Calculated properties

| Formula | Symmetry | Method | Remark | Mg3B2S6–Mg3Al2S6 mixing energy (Pnnm endmembers as reference) [meV atom⁻¹] |
|---|---|---|---|---|
| Mg3AlBS6 | Pmn2_1, no. 31 | PBE0 | doubtful: it includes the strain energy of another functional's geometry | 3.567 |